Simulation summary

Ga8SbAs7 [F-43m], electrons / r²SCAN+SOC (remark: The undoped crystal's own electrons and holes change the coefficient by 10 μV/K or more up to 10¹⁸ per cm³ at 900 K, and the second set's often at heavier doping and lower temperature too. Those values hang on the gap, and on giving electrons and holes the same relaxation time. r2SCAN usually makes a gap too narrow. HSE06 gives these bands a gap of 0.83 eV) / S at carrier concentration 1e+18 cm⁻³ and T = 300 K: -123 μV/K / S at carrier concentration 1e+19 cm⁻³ and T = 300 K: -41 μV/K
HfS2 [P63/mmc], electrons / HSE06+SOC / S at carrier concentration 1e+18 cm⁻³ and T = 300 K: -543 μV/K / S at carrier concentration 1e+19 cm⁻³ and T = 300 K: -346 μV/K / S at carrier concentration 1e+20 cm⁻³ and T = 300 K: -162 μV/K / S at carrier concentration 1e+21 cm⁻³ and T = 300 K: -47 μV/K